IrCoGeSi [P21], (001) surface, 9.4 Å film
functional: GGA-PBEsol
average nearest-neighbor distance: 2.341 angstrom
slab thickness between the outermost nuclei: 8.806 angstrom
minimum interatomic distance: 2.239 angstrom